PBEsol run on CaNbN2 (space group R-3m) finished: K_0 = 208 GPa
r²SCAN run on Pd2ZrIn (space group Fm-3m), no spin finished: K_0 = 152 GPa
r²SCAN run on Hf₃Nb₂B₆ (space group Cmmm) finished: K_0 = 240 GPa
r²SCAN run on Pd₂Cu₅ (space group C2/c) finished: K_0 = 168 GPa
r²SCAN run on CaRhAu (space group Imma) finished: K_0 = 116 GPa
r²SCAN run on Cd₃SeS₂ (space group Fdd2) finished: K_0 = 57 GPa
r2SCAN+U run on MgZnNiTi₃O₉ (space group P3) finished: K_0 = 191 GPa
r²SCAN run on GeSi7 (space group P-43m) finished: K_0 = 94 GPa
r²SCAN run on Y₂SiO₄(CO₃) (space group P1̄) finished: K_0 = 138 GPa
r²SCAN run on CuTe₈S₇O₃₂ (space group P1) finished: K_0 = 17 GPa
r²SCAN run on Pb₆SnO₈ (space group F4̄3m) finished: K_0 = 26 GPa
r²SCAN run on La2Rh4P3 (space group I-4m2) finished: K_0 = 156 GPa
r²SCAN run on ordered Sr₀.₂₅Ca₀.₇₅O (space group Cmmm) finished: K_0 = 110 GPa
r²SCAN run on Na₂Mg₂O₃ (space group P2₁/c) finished: K_0 = 79 GPa
r²SCAN run on ReSi₁₇N₂₄ (space group Pm) finished: K_0 = 243 GPa
r²SCAN run on Ti₃NbPb₂C₂ (space group P3m1) finished: K_0 = 125 GPa
r²SCAN run on Pd₅HgSe (space group P4/mmm) finished: K_0 = 146 GPa
r²SCAN run on SmPt₃Cu₂ (space group P6/mmm) finished: K_0 = 176 GPa
r²SCAN run on TlAsO₃ (space group R3̄) finished: K_0 = 31 GPa
r²SCAN run on Lu2MnS4 (space group Fd-3m) finished: K_0 = 71 GPa
r2SCAN+rVV10 run on Y₅Al₃C₄ (space group P4/mbm) finished: K_0 = 110 GPa
r²SCAN run on SrRh₄As₃ (space group Pnma) finished: K_0 = 110 GPa
r²SCAN run on TaCuGa₂ (space group P4/mmm) finished: K_0 = 160 GPa
r2SCAN+U run on Mn₁₆Si₁₅O₄₅(CO₃) (space group P1) finished: K_0 = 79 GPa